r2SCAN meta-GGA predicts that an In atom (neighbours O at 2.04, 2.09, 2.31 and 2.37 Å; H at 1.70 Å; nearest metal Zn at 3.14 Å; 1.7 Å from the defect) at an O vacancy holding one H (charge -1; as H on metal; the missing O was bonded to 4 In; nearest metals In at 1.9 Å, In at 2.1 Å, In at 2.3 Å, In at 2.6 Å and Zn at 3.1 Å) in amorphous In-Zn-O with In:Zn = 1:1 (remark: not checked against measurements; a learned potential made the glass; it may ionize in a larger cell; metals trap two of the electrons, and in HSE06 such forms are almost never as stable as charge +1; without the cell's charged background, about 0.2 eV higher per unit of positive charge; with the core hole its sign may differ) has an initial-state In 1s binding-energy shift (relative to its element's mean in the defect-free film) of -0.04 eV and an initial-state In 1s binding-energy shift (relative to the same atom without the defect) of -0.30 eV.